rhombohedral SnSb2Te4 (R-3m), atomically thin sheet, 1L; rVV10; formation energy per atom -0.11 eV/atom